DFT results

O2 on GaN(10-10) with every surface Ga bonded to one F and every surface N bonded to one H, molecular adsorption, coverage 1.01 nm⁻² / r2SCAN+rVV10 (remark: at best metastable, as a reacted form is lower in r2SCAN+rVV10) / surface preparation energy (distortion to the adsorption geometry) 0.00 eV / adsorbate distortion energy 0.00 eV / interaction energy of the strained adsorbate and surface in the distortion/interaction analysis -0.20 eV / change in nonlocal dispersion energy on adsorption -0.10 eV / ZPE change on adsorption 0.02 eV / highest harmonic vibrational frequency of the adsorbate 1630 1/cm
SiH2(NEt2)2 adsorbed on Si0.5Ge0.5(100), with OH on each dimer's Si and H on its Ge, on alternate sides of the row, molecular adsorption, coverage 0.41 nm⁻² / r2SCAN+rVV10 (remark: one random arrangement of the alloy) / surface preparation energy (distortion to the adsorption geometry) 0.16 eV / adsorbate distortion energy 0.17 eV / interaction energy of the strained adsorbate and surface in the distortion/interaction analysis -1.20 eV / change in nonlocal dispersion energy on adsorption -0.51 eV
WF6 adsorbate on OCH3-modified α-cristobalite SiO2(101) (OCH3: 4.9 nm⁻²), molecular adsorption, coverage 0.61 nm⁻² / r2SCAN+rVV10 / surface preparation energy (distortion to the adsorption geometry) 0.10 eV / adsorbate distortion energy 0.02 eV / interaction energy of the strained adsorbate and surface in the distortion/interaction analysis -0.49 eV / change in nonlocal dispersion energy on adsorption -0.32 eV
O3/ZrN(100), clean surface, molecular adsorption, coverage 0.73 nm⁻² / r2SCAN+rVV10 (remark: the program warned about an electronic state; at best metastable, as a reacted form is lower in r2SCAN+rVV10) / surface preparation energy (distortion to the adsorption geometry) 1.18 eV / adsorbate distortion energy 1.71 eV / interaction energy of the strained adsorbate and surface in the distortion/interaction analysis -8.87 eV / change in nonlocal dispersion energy on adsorption -0.20 eV / ZPE change on adsorption 0.04 eV / highest harmonic vibrational frequency of the adsorbate 840 1/cm
SiH3(NMe2) adsorbed on fluorinated wurtzite ZnO(0001), with 5.6 bridging F per nm², molecular adsorption, coverage 0.92 nm⁻² / r2SCAN+rVV10 (remark: the slab has an unscreened polarization field; a bond of the surface opens) / surface preparation energy (distortion to the adsorption geometry) 1.74 eV / adsorbate distortion energy 1.94 eV / interaction energy of the strained adsorbate and surface in the distortion/interaction analysis -5.44 eV / change in nonlocal dispersion energy on adsorption -0.48 eV
RuO4 adsorbed on monolayer WS2 (freestanding), molecular adsorption, coverage 0.72 nm⁻² / r2SCAN+rVV10 / surface preparation energy (distortion to the adsorption geometry) 0.00 eV / adsorbate distortion energy 0.01 eV / interaction energy of the strained adsorbate and surface in the distortion/interaction analysis -0.41 eV / change in nonlocal dispersion energy on adsorption -0.26 eV / ZPE change on adsorption 0.01 eV / highest harmonic vibrational frequency of the adsorbate 983 1/cm
HBr adsorbate on graphite(0001), molecular adsorption, coverage 0.77 nm⁻² / r2SCAN+rVV10 / surface preparation energy (distortion to the adsorption geometry) 0.00 eV / adsorbate distortion energy 0.00 eV / interaction energy of the strained adsorbate and surface in the distortion/interaction analysis -0.19 eV / change in nonlocal dispersion energy on adsorption -0.13 eV / ZPE change on adsorption 0.02 eV / highest harmonic vibrational frequency of the adsorbate 2545 1/cm
RuCp2 adsorbed on bare anatase TiO2(001), coverage 0.78 per nm², intact / r2SCAN+rVV10 (remark: the real surface's reconstruction is left out; the surface is metastable, as it has a lower form; a bond of the surface opens) / surface preparation energy (distortion to the adsorption geometry) 0.54 eV / adsorbate distortion energy 0.07 eV / interaction energy of the strained adsorbate and surface in the distortion/interaction analysis -1.41 eV / change in nonlocal dispersion energy on adsorption -0.38 eV
EtSH adsorbed on β-Si3N4(0001) with 6.0 Si-H and 6.0 NH per nm², molecular adsorption, coverage 0.67 nm⁻² / r2SCAN+rVV10 / surface preparation energy (distortion to the adsorption geometry) 0.01 eV / adsorbate distortion energy 0.01 eV / interaction energy of the strained adsorbate and surface in the distortion/interaction analysis -0.47 eV / change in nonlocal dispersion energy on adsorption -0.23 eV
GaEt3 adsorbed on amorphous Al2O3 with 7.2 F per nm², molecular adsorption, coverage 0.90 nm⁻² / r2SCAN+rVV10 (remark: one small patch, and a learned potential made the glass; the surface is metastable, as it has a lower form; a bond of the surface opens) / surface preparation energy (distortion to the adsorption geometry) 1.37 eV / adsorbate distortion energy 1.49 eV / interaction energy of the strained adsorbate and surface in the distortion/interaction analysis -3.94 eV / change in nonlocal dispersion energy on adsorption -0.56 eV
Hf(NEtMe)4 adsorbed on Si(111), with one Cl on each top Si atom, molecular adsorption, coverage 0.65 nm⁻² / r2SCAN+rVV10 (remark: the gap nearly closes, so it's sensitive to the cell and method) / surface preparation energy (distortion to the adsorption geometry) 0.01 eV / adsorbate distortion energy 0.06 eV / interaction energy of the strained adsorbate and surface in the distortion/interaction analysis -0.72 eV / change in nonlocal dispersion energy on adsorption -0.55 eV
WCl5 adsorbed on bare β-Ga2O3(010), coverage 0.73 per nm², intact / r2SCAN+rVV10 (remark: the surface is metastable, as it has a lower form; at best metastable, as a reacted form is lower in r2SCAN+rVV10; a bond of the surface opens) / surface preparation energy (distortion to the adsorption geometry) 2.31 eV / adsorbate distortion energy 2.19 eV / interaction energy of the strained adsorbate and surface in the distortion/interaction analysis -8.43 eV / change in nonlocal dispersion energy on adsorption -0.63 eV / ZPE change on adsorption 0.04 eV / highest harmonic vibrational frequency of the adsorbate 453 1/cm